Within LDA, Sc4SnB2Se (P-6m2) is found to have a volume per atom of 17.6 Å3/atom. Within r2SCAN, intermetallic Cu$_3$PtGa$_4$ (No. 123) is found to have a theoretical density of 9.951 g cm⁻³, an average distance from each atom to its closest neighbor of 2.650 Å, a length of lattice vector a of 2.757 Å, a unit-cell parameter c of 14.59 Å and an average distance from the Cu site to its first coordination shell of 2.735 Å. Within PET-OMat-S (machine-learned potential), rubidium thallium chloride (Rb$_3$TlCl$_4$) (No. 139) (+3% biaxial strain in the (100) plane, other dimensions held) is found to have a strain-induced change in total energy of 7.188 meV per atom and a mean in-plane normal stress in the tension-positive convention of 0.937 GPa. Within r2SCAN, intermetallic Au$_2$InSn (No. 119) (on the lattice of Au2PdSn) is found to have a resistivity–mean free path product in the basal plane of 8.112 10⁻¹⁶ Ω m² and a ρλ along the c-axis of 8.834 10⁻¹⁶ Ω m².